Task: estimate the r2SCAN+rVV10 result for Zr5Sn3 in No. 193.
Answer: density ρ 7.47 g/cm^3, energy relative to competing phases -30 meV/atom, cohesive energy per atom 5.71 eV atom⁻¹ and Fermi-level density of states 0.48 per eV per atom

Task: estimate the r2SCAN+rVV10 result for BaTe2S in P-421m.
Answer: density ρ 5.33 g/cm^3, energy relative to competing phases 198 meV/atom and cohesive energy per atom 3.58 eV atom⁻¹

Task: estimate the DFT (r2SCAN) result for Mo2PtP in No. 12.
Answer: density ρ 11.96 g/cm^3, energy relative to competing phases 193 meV/atom, cohesive energy per atom 5.42 eV atom⁻¹ and Fermi-level density of states 0.62 per eV per atom

Task: estimate the DFT (r2SCAN) result for AgCuZnSnTe4 in No. 82.
Answer: density ρ 5.92 g/cm^3, energy relative to competing phases 5 meV/atom and cohesive energy per atom 2.83 eV atom⁻¹

Task: estimate the DFT (r2SCAN) result for Bi16Sn15MoO56 in No. 2.
Answer: density ρ 8.36 g/cm^3, energy relative to competing phases 24 meV/atom and cohesive energy per atom 4.46 eV atom⁻¹

Task: estimate the DFT (r2SCAN) result for HeW54 in No. 115 (no spin).
Answer: density ρ 19.07 g/cm^3, cohesive energy per atom 7.71 eV atom⁻¹ and Fermi-level density of states 0.421 per eV per atom

Task: estimate the DFT (r2SCAN) result for SrLaGa3O7 in No. 35.
Answer: density ρ 5.26 g/cm^3, energy relative to competing phases -13 meV/atom and cohesive energy per atom 5.53 eV atom⁻¹
In the lab, SrLaGa3O7 (P-421m) shows a density of 5.25 g/cm³ (single crystal, 298 K, approximate, pink Er-doped crystal, specific gravity).

Q: What does DFT (r2SCAN) give for LiMn2Ni9 in No. 123?
A: The density ρ is 8.16 g/cm^3, the energy relative to competing phases is 32 meV/atom, the cohesive energy per atom is 4.26 eV atom⁻¹ and the Fermi-level density of states is 0.59 per eV per atom.

Q: What does r2SCAN+D4 give for Y3AlC3 in Pmma?
A: The density ρ is 4.39 g/cm^3, the energy relative to competing phases is -10 meV/atom and the Fermi-level density of states is 0.29 per eV per atom.

Task: estimate the DFT (r2SCAN) result for tetragonal barium titanate in No. 99.
Answer: density ρ 5.97 g/cm^3, energy relative to competing phases -39 meV/atom and cohesive energy per atom 6.46 eV atom⁻¹
When it is measured, the density is 6.02 g/cm³ (300 K).

Task: estimate the DFT (r2SCAN) result for Fe3Co4Ge in No. 229.
Answer: density ρ 8.54 g/cm^3, energy relative to competing phases 16 meV/atom, cohesive energy per atom 4.79 eV atom⁻¹ and Fermi-level density of states 0.27 per eV per atom

Task: estimate the DFT (r2SCAN) result for Sr2ZnN2 in No. 139.
Answer: density ρ 4.70 g/cm^3, energy relative to competing phases -146 meV/atom and cohesive energy per atom 3.65 eV atom⁻¹

Q: What does DFT (r2SCAN) give for V7In in No. 139?
A: The density ρ is 6.58 g/cm^3, the cohesive energy per atom is 4.40 eV atom⁻¹ and the Fermi-level density of states is 0.65 per eV per atom.

Task: estimate the DFT (r2SCAN) result for Nd2CuIn3 in No. 156.
Answer: density ρ 7.59 g/cm^3, energy relative to competing phases 7 meV/atom and Fermi-level density of states 0.14 per eV per atom

Task: estimate the DFT (r2SCAN) result for brannerite cadmium metavanadate.
Answer: density ρ 4.80 g/cm^3, energy relative to competing phases -11 meV/atom and cohesive energy per atom 5.35 eV atom⁻¹
Experiment gives it a density of 4280 kg/m³.

Q: What does DFT (r2SCAN) give for CdZn2Te3 in Cc?
A: The density ρ is 5.66 g/cm^3, the energy relative to competing phases is 6 meV/atom and the cohesive energy per atom is 2.37 eV atom⁻¹.

Q: What does DFT (r2SCAN) give for Hf7TaO16 in No. 1?
A: The density ρ is 10.55 g/cm^3, the energy relative to competing phases is 54 meV/atom and the cohesive energy per atom is 7.71 eV atom⁻¹.

Q: What does DFT (r2SCAN) give for Ba2Ti5O9 in No. 123?
A: The density ρ is 5.56 g/cm^3, the energy relative to competing phases is 41 meV/atom, the cohesive energy per atom is 6.46 eV atom⁻¹ and the Fermi-level density of states is 0.24 per eV per atom.

Q: What does r2SCAN+rVV10 give for Pb3Si in No. 115?
A: The density ρ is 7.70 g/cm^3, the energy relative to competing phases is 385 meV/atom, the cohesive energy per atom is 3.15 eV atom⁻¹ and the Fermi-level density of states is 0.19 per eV per atom.

Q: What does r2SCAN+rVV10 give for LaSnO in No. 129?
A: The density ρ is 6.27 g/cm^3, the energy relative to competing phases is 51 meV/atom, the cohesive energy per atom is 5.86 eV atom⁻¹ and the Fermi-level density of states is 0.21 per eV per atom.

Q: What does r2SCAN+rVV10 give for PbNb6Te8 in No. 147?
A: The density ρ is 8.15 g/cm^3, the energy relative to competing phases is 23 meV/atom, the cohesive energy per atom is 4.76 eV atom⁻¹ and the Fermi-level density of states is 0.24 per eV per atom.

Task: estimate the r2SCAN+U result for Tl2VO3 in No. 36.
Answer: density ρ 7.33 g/cm^3 and energy relative to competing phases 106 meV/atom

Task: estimate the DFT (r2SCAN) result for Rb24La7GaSb16O48 in No. 164.
Answer: density ρ 4.78 g/cm^3, energy relative to competing phases 22 meV/atom and cohesive energy per atom 4.42 eV atom⁻¹

Q: What does r2SCANh give for Ag16GaB15Se32 in I-4?
A: The density ρ is 6.02 g/cm^3 and the energy relative to competing phases is 48 meV/atom.

Task: estimate the r2SCAN+D4 result for Tb2CBr2 in No. 166.
Answer: density ρ 6.73 g/cm^3 and energy relative to competing phases -13 meV/atom

Task: estimate the DFT (r2SCAN) result for AcCu3 in No. 194.
Answer: density ρ 8.57 g/cm^3, energy relative to competing phases 84 meV/atom, cohesive energy per atom 3.86 eV atom⁻¹ and Fermi-level density of states 0.67 per eV per atom

Q: What does r2SCAN+rVV10 give for Ag2SeO4 in Fddd?
A: The density ρ is 6.11 g/cm^3, the energy relative to competing phases is -48 meV/atom and the cohesive energy per atom is 3.46 eV atom⁻¹.

Task: estimate the DFT (r2SCAN) result for DyBi3O6 in No. 148.
Answer: density ρ 8.51 g/cm^3 and energy relative to competing phases 73 meV/atom

Q: What does DFT (r2SCAN) give for Zr5Sn3S in P63/mcm?
A: The density ρ is 7.38 g/cm^3, the energy relative to competing phases is -69 meV/atom, the cohesive energy per atom is 5.56 eV atom⁻¹ and the Fermi-level density of states is 0.40 per eV per atom.

Task: estimate the DFT (r2SCAN) result for xenotime yttrium phosphate.
Answer: density ρ 4.25 g/cm^3, energy relative to competing phases -193 meV/atom and cohesive energy per atom 6.45 eV atom⁻¹
When it is measured, the density is 4.25 g/cm³ (xenotime).

Q: What does r2SCAN+rVV10 give for ordered Hg0.2Cd0.8Te in No. 160?
A: The density ρ is 6.16 g/cm^3, the energy relative to competing phases is 1 meV/atom and the cohesive energy per atom is 2.29 eV atom⁻¹.

Q: What does r2SCAN+rVV10 give for Nd3TaO4Cl6 in P63/m?
A: The density ρ is 5.40 g/cm^3 and the energy relative to competing phases is 13 meV/atom.